Simulation summary

Compound	Case	Method	Remark	Result
gaseous ZrMeCl3	name: trichloro(methyl)zirconium	G0W0@ωB97X-D3(BJ)//ωB97X-D3(BJ)	not checked against measurements	binding energy of occupied level 7, counted from the highest, with levels of like energy grouped 14.6 eV; binding energy of occupied level 8, counted from the highest, with levels of like energy grouped 22.2 eV; binding energy of occupied level 9, counted from the highest, with levels of like energy grouped 24.6 eV; binding energy of occupied level 10, counted from the highest, with levels of like energy grouped 38.4 eV
gaseous TiEtCl	name: chloro(ethyl)titanium	G0W0@ωB97X-D3(BJ)//ωB97X-D3(BJ)	not checked against measurements	binding energy of occupied level 7, counted from the highest, with levels of like energy grouped 13.0 eV; binding energy of occupied level 8, counted from the highest, with levels of like energy grouped 13.7 eV; binding energy of occupied level 9, counted from the highest, with levels of like energy grouped 15.5 eV; binding energy of occupied level 10, counted from the highest, with levels of like energy grouped 16.0 eV; binding energy of occupied level 11, counted from the highest, with levels of like energy grouped 20.3 eV; binding energy of occupied level 12, counted from the highest, with levels of like energy grouped 23.4 eV
gaseous TaCl5(OH2)	name: aquapentachlorotantalum	G0W0@ωB97X-D3(BJ)//ωB97X-D3(BJ)	not checked against measurements	binding energy of occupied level 7, counted from the highest, with levels of like energy grouped 13.4 eV; binding energy of occupied level 8, counted from the highest, with levels of like energy grouped 13.4 eV; binding energy of occupied level 9, counted from the highest, with levels of like energy grouped 13.6 eV; binding energy of occupied level 10, counted from the highest, with levels of like energy grouped 14.0 eV; binding energy of occupied level 11, counted from the highest, with levels of like energy grouped 14.5 eV; binding energy of occupied level 12, counted from the highest, with levels of like energy grouped 15.5 eV
gaseous SiH3CH2SiH2Me	name: 1,3-disilabutane	G0W0@ωB97X-D3(BJ)//ωB97X-D3(BJ)	-	binding energy of occupied level 7, counted from the highest, with levels of like energy grouped 14.3 eV; binding energy of occupied level 8, counted from the highest, with levels of like energy grouped 14.6 eV; binding energy of occupied level 9, counted from the highest, with levels of like energy grouped 14.9 eV; binding energy of occupied level 10, counted from the highest, with levels of like energy grouped 16.9 eV; binding energy of occupied level 11, counted from the highest, with levels of like energy grouped 17.7 eV
gaseous IrS2	name: iridium disulfide	G0W0@ωB97X-D3(BJ)//ωB97X-D3(BJ)	not checked against measurements; spin-contaminated	binding energy of occupied level 7, counted from the highest, with levels of like energy grouped 10.7 eV; binding energy of occupied level 8, counted from the highest, with levels of like energy grouped 11.2 eV; binding energy of occupied level 9, counted from the highest, with levels of like energy grouped 11.6 eV; binding energy of occupied level 10, counted from the highest, with levels of like energy grouped 12.4 eV; binding energy of occupied level 11, counted from the highest, with levels of like energy grouped 12.4 eV; binding energy of occupied level 12, counted from the highest, with levels of like energy grouped 13.2 eV
gaseous Co(CO)2(NO)(N2)	name: dicarbonyl(dinitrogen)(nitrosyl)cobalt	G0W0@ωB97X-D3(BJ)//ωB97X-D3(BJ)	not checked against measurements; spin-contaminated	binding energy of occupied level 7, counted from the highest, with levels of like energy grouped 14.8 eV; binding energy of occupied level 8, counted from the highest, with levels of like energy grouped 15.0 eV; binding energy of occupied level 9, counted from the highest, with levels of like energy grouped 15.1 eV; binding energy of occupied level 10, counted from the highest, with levels of like energy grouped 15.7 eV; binding energy of occupied level 11, counted from the highest, with levels of like energy grouped 15.8 eV; binding energy of occupied level 12, counted from the highest, with levels of like energy grouped 16.3 eV
gaseous NiCpF	name: (cyclopentadienyl)fluoronickel	G0W0@ωB97X-D3(BJ)//ωB97X-D3(BJ)	not checked against measurements	binding energy of occupied level 7, counted from the highest, with levels of like energy grouped 12.3 eV; binding energy of occupied level 8, counted from the highest, with levels of like energy grouped 12.6 eV; binding energy of occupied level 9, counted from the highest, with levels of like energy grouped 13.6 eV; binding energy of occupied level 10, counted from the highest, with levels of like energy grouped 13.9 eV; binding energy of occupied level 11, counted from the highest, with levels of like energy grouped 13.9 eV; binding energy of occupied level 12, counted from the highest, with levels of like energy grouped 14.0 eV
gaseous AsH2(OtBu)	name: (tert-butoxy)arsine	G0W0@ωB97X-D3(BJ)//ωB97X-D3(BJ)	-	binding energy of occupied level 7, counted from the highest, with levels of like energy grouped 13.3 eV; binding energy of occupied level 8, counted from the highest, with levels of like energy grouped 13.5 eV; binding energy of occupied level 9, counted from the highest, with levels of like energy grouped 14.2 eV; binding energy of occupied level 10, counted from the highest, with levels of like energy grouped 14.4 eV; binding energy of occupied level 11, counted from the highest, with levels of like energy grouped 15.5 eV; binding energy of occupied level 12, counted from the highest, with levels of like energy grouped 16.2 eV
gaseous VO(OiPr)2	name: diisopropoxooxovanadium	G0W0@ωB97X-D3(BJ)//ωB97X-D3(BJ)	not checked against measurements	binding energy of occupied level 7, counted from the highest, with levels of like energy grouped 12.6 eV; binding energy of occupied level 8, counted from the highest, with levels of like energy grouped 13.0 eV; binding energy of occupied level 9, counted from the highest, with levels of like energy grouped 13.0 eV; binding energy of occupied level 10, counted from the highest, with levels of like energy grouped 13.2 eV; binding energy of occupied level 11, counted from the highest, with levels of like energy grouped 13.2 eV; binding energy of occupied level 12, counted from the highest, with levels of like energy grouped 13.9 eV
gaseous Si(vinyl)F	name: fluoro(vinyl)silicon	G0W0@ωB97X-D3(BJ)//ωB97X-D3(BJ)	-	binding energy of occupied level 7, counted from the highest, with levels of like energy grouped 16.6 eV; binding energy of occupied level 8, counted from the highest, with levels of like energy grouped 18.0 eV; binding energy of occupied level 9, counted from the highest, with levels of like energy grouped 19.7 eV
gaseous MoMeCl2	name: dichloro(methyl)molybdenum	G0W0@ωB97X-D3(BJ)//ωB97X-D3(BJ)	not checked against measurements	binding energy of occupied level 7, counted from the highest, with levels of like energy grouped 12.3 eV; binding energy of occupied level 8, counted from the highest, with levels of like energy grouped 12.6 eV; binding energy of occupied level 9, counted from the highest, with levels of like energy grouped 12.9 eV; binding energy of occupied level 10, counted from the highest, with levels of like energy grouped 13.4 eV; binding energy of occupied level 11, counted from the highest, with levels of like energy grouped 13.7 eV; binding energy of occupied level 12, counted from the highest, with levels of like energy grouped 14.8 eV
gaseous AuF3	name: gold trifluoride	G0W0@ωB97X-D3(BJ)//ωB97X-D3(BJ)	not checked against measurements	binding energy of occupied level 7, counted from the highest, with levels of like energy grouped 17.0 eV; binding energy of occupied level 8, counted from the highest, with levels of like energy grouped 17.6 eV; binding energy of occupied level 9, counted from the highest, with levels of like energy grouped 18.0 eV; binding energy of occupied level 10, counted from the highest, with levels of like energy grouped 18.3 eV; binding energy of occupied level 11, counted from the highest, with levels of like energy grouped 35.8 eV; binding energy of occupied level 12, counted from the highest, with levels of like energy grouped 36.6 eV
gaseous Mo(NCMe)	name: (acetonitrile)molybdenum	G0W0@ωB97X-D3(BJ)//ωB97X-D3(BJ)	not checked against measurements	binding energy of occupied level 7, counted from the highest, with levels of like energy grouped 11.4 eV; binding energy of occupied level 8, counted from the highest, with levels of like energy grouped 11.8 eV; binding energy of occupied level 9, counted from the highest, with levels of like energy grouped 12.9 eV; binding energy of occupied level 10, counted from the highest, with levels of like energy grouped 14.8 eV; binding energy of occupied level 11, counted from the highest, with levels of like energy grouped 16.2 eV; binding energy of occupied level 12, counted from the highest, with levels of like energy grouped 23.2 eV
gaseous Pt(CO)3	name: tricarbonylplatinum	G0W0@ωB97X-D3(BJ)//ωB97X-D3(BJ)	not checked against measurements	binding energy of occupied level 7, counted from the highest, with levels of like energy grouped 19.3 eV; binding energy of occupied level 8, counted from the highest, with levels of like energy grouped 19.6 eV; binding energy of occupied level 9, counted from the highest, with levels of like energy grouped 35.3 eV
gaseous NS	name: nitrogen monosulfide	G0W0@ωB97X-D3(BJ)//ωB97X-D3(BJ)	not checked against measurements	binding energy of occupied level 7, counted from the highest, with levels of like energy grouped 19.0 eV; binding energy of occupied level 8, counted from the highest, with levels of like energy grouped 20.0 eV; binding energy of occupied level 9, counted from the highest, with levels of like energy grouped 28.5 eV; binding energy of occupied level 10, counted from the highest, with levels of like energy grouped 29.1 eV
gaseous Si(O)H(OH)	name: hydrido(hydroxo)oxosilicon	G0W0@ωB97X-D3(BJ)//ωB97X-D3(BJ)	not checked against measurements	binding energy of occupied level 7, counted from the highest, with levels of like energy grouped 20.2 eV; binding energy of occupied level 8, counted from the highest, with levels of like energy grouped 28.7 eV; binding energy of occupied level 9, counted from the highest, with levels of like energy grouped 33.0 eV
gaseous SiFClBr	name: bromochlorofluorosilyl radical	G0W0@ωB97X-D3(BJ)//ωB97X-D3(BJ)	not checked against measurements	binding energy of occupied level 7, counted from the highest, with levels of like energy grouped 14.0 eV; binding energy of occupied level 8, counted from the highest, with levels of like energy grouped 15.8 eV; binding energy of occupied level 9, counted from the highest, with levels of like energy grouped 16.3 eV; binding energy of occupied level 10, counted from the highest, with levels of like energy grouped 16.6 eV; binding energy of occupied level 11, counted from the highest, with levels of like energy grouped 19.1 eV; binding energy of occupied level 12, counted from the highest, with levels of like energy grouped 24.9 eV